Within PBEsol, Pd7Al2Ga2 (P-6m2) (remark: doubtful: it includes the strain energy of another functional's geometry) is found to have a formation energy of -0.61 eV per atom.